DFT results

ZrNi2Si2 in I4/mmm, tetragonal, Cr substitutional on Zr (Cr(Zr)), site fraction 1/5; DFT-r2SCAN; electronic DOS in a window of about ±0.4 eV centered on the Fermi energy: 0.557 states/eV per atom; spin polarisation in the vicinity of the Fermi level: 3.25 %; cell spin magnetic moment: 2.379 Bohr magnetons; largest atomic spin magnetic moment: 3.623 Bohr magnetons
PdIn in Pm-3m, cubic, Rh substitutional on In (Rh(In)), doped with 12.5% rhodium; DFT-r2SCAN; electronic DOS in a window of about ±0.4 eV centered on the Fermi energy: 0.380 states/eV per atom
TaNb2Se3 in R32, rhombohedral; MS2; electronic DOS in a window of about ±0.4 eV centered on the Fermi energy: 0.696 states/eV per atom
Ta6Al7 in R-3m, rhombohedral; DFT-PBEsol; electronic DOS in a window of about ±0.4 eV centered on the Fermi energy: 0.589 states/eV per atom
La5Ga2 in Ibam, orthorhombic; DFT-PBEsol; electronic DOS in a window of about ±0.4 eV centered on the Fermi energy: 1.164 states/eV per atom
Sr2Pt4AlSi3 in P-4m2, tetragonal; r2SCAN+SOC; electronic DOS in a window of about ±0.4 eV centered on the Fermi energy: 0.497 states/eV per atom
TaSi2 in P3212, Ni substituting for Ta, 1 in 9; SG4; electronic DOS in a window of about ±0.4 eV centered on the Fermi energy: 0.322 states/eV per atom
Hf2MoPt in P4/mmm, tetragonal, W substitutional on Hf (W(Hf)), site fraction 1/16; DFT-r2SCAN; electronic DOS in a window of about ±0.4 eV centered on the Fermi energy: 0.601 states/eV per atom
Ti12NiAl3 in P4/mmm, tetragonal, neutral Al vacancy defect (Vac(Al)) (site 2 of 2), periodic cell with 32 atoms; HSEsol; electronic DOS in a window of about ±0.4 eV centered on the Fermi energy: 0.853 states/eV per atom
Cr4AuGaC2 in P-6m2, neutral C vacancy, 32-atom cell; DFT-PBEsol; electronic DOS in a window of about ±0.4 eV centered on the Fermi energy: 0.852 states/eV per atom
VFeMnGeN in Fmmm; v2-sregTM; electronic DOS in a window of about ±0.4 eV centered on the Fermi energy: 0.847 states/eV per atom; spin polarisation in the vicinity of the Fermi level: -17.15 %; largest atomic spin magnetic moment: 2.516 Bohr magnetons
ordered Sn0.5Ge0.5 in Cm, monoclinic; PBEsol+D3(BJ); electronic DOS in a window of about ±0.4 eV centered on the Fermi energy: 0.109 states/eV per atom
NbAuAl2 in P4/mmm, tetragonal, neutral Al on the Nb site (Al(Nb)), periodic cell with 32 atoms; optB88-vdW; electronic DOS in a window of about ±0.4 eV centered on the Fermi energy: 0.424 states/eV per atom
K3ZrTa2O9 in P-3m1, neutral O interstitial, 45-atom cell; DFT-r2SCAN; electronic DOS in a window of about ±0.4 eV centered on the Fermi energy: 0.455 states/eV per atom
Nb3Mn5Co3Al in P3m1, trigonal; DFT-r2SCAN; electronic DOS in a window of about ±0.4 eV centered on the Fermi energy: 1.137 states/eV per atom
Ti4TaAl5 in P2/m, monoclinic, neutral Ta on the Ti site (Ta(Ti)) (next to 8 Al and 4 Ti), periodic cell with 30 atoms; OFR2; electronic DOS in a window of about ±0.4 eV centered on the Fermi energy: 0.722 states/eV per atom
Sc4CoNi3 in P4/mmm, tetragonal, Al substitutional on Ni (Al(Ni)) (site 2 of 2), site fraction 1/12; DFT-r2SCAN; electronic DOS in a window of about ±0.4 eV centered on the Fermi energy: 0.590 states/eV per atom; spin polarisation in the vicinity of the Fermi level: 5.04 %; largest atomic spin magnetic moment: 1.349 Bohr magnetons
molybdenum monoarsenide in P3m1, trigonal, Bi substitutional on As (Bi(As)), site fraction 1/18; HISS; electronic DOS in a window of about ±0.4 eV centered on the Fermi energy: 0.342 states/eV per atom
Ni3CuO in Pm-3m, cubic, Cd substitutional on Cu (Cd(Cu)), site fraction 1/8; LDA+U; electronic DOS in a window of about ±0.4 eV centered on the Fermi energy: 0.513 states/eV per atom
HfPtGe in P31m, trigonal, Pd substitutional on Pt (Pd(Pt)), site fraction 1/9; DFT-PBEsol; electronic DOS in a window of about ±0.4 eV centered on the Fermi energy: 0.405 states/eV per atom
Zr10Mo10B2C13 in P1, triclinic, far configuration; r2SCAN+D3(BJ)-ATM; electronic DOS in a window of about ±0.4 eV centered on the Fermi energy: 0.430 states/eV per atom
Cu3AlS4 in I-42m, tetragonal, Te substitutional on S (Te(S)), site fraction 1/16; DFT-PBEsol; electronic DOS in a window of about ±0.4 eV centered on the Fermi energy: 0.585 states/eV per atom
Sr2PdGa3 in P-6m2, neutral Ga-on-Pd antisite, 24-atom cell; DFT (LDA); electronic DOS in a window of about ±0.4 eV centered on the Fermi energy: 0.565 states/eV per atom
HfTi5N5 in P-1, triclinic, C substitutional on N (C(N)) (site 1 of 3), site fraction 1/15; DFT-r2SCAN; electronic DOS in a window of about ±0.4 eV centered on the Fermi energy: 0.444 states/eV per atom
Mg2Sc3Hf in P4/mmm, tetragonal, neutral Hf vacancy defect (Vac(Hf)), periodic cell with 24 atoms; rev-vdW-DF2; electronic DOS in a window of about ±0.4 eV centered on the Fermi energy: 1.187 states/eV per atom
NiCu5Al4 in P3m1; OFR2; electronic DOS in a window of about ±0.4 eV centered on the Fermi energy: 0.493 states/eV per atom
Hf4NbCN4 in Cm, monoclinic; MS-PBEl; electronic DOS in a window of about ±0.4 eV centered on the Fermi energy: 0.317 states/eV per atom
La2H5 in I4_1/amd, tetragonal, neutral H self-interstitial (H(i)), periodic cell with 28 atoms; DFT-r2SCAN; electronic DOS in a window of about ±0.4 eV centered on the Fermi energy: 0.147 states/eV per atom
Ca2Rh3Ni in R-3m; DFT-HSE06; electronic DOS in a window of about ±0.4 eV centered on the Fermi energy: 0.553 states/eV per atom
Au3Cu in Pm-3m, cubic, Hg substitutional on Au (Hg(Au)), doped with 4.17% mercury; DFT-PBEsol; electronic DOS in a window of about ±0.4 eV centered on the Fermi energy: 0.305 states/eV per atom
HfTi4C2N3 in R3m; HSEsol; electronic DOS in a window of about ±0.4 eV centered on the Fermi energy: 0.267 states/eV per atom
Ta2V3W in R-3m; DFT (LDA); electronic DOS in a window of about ±0.4 eV centered on the Fermi energy: 0.810 states/eV per atom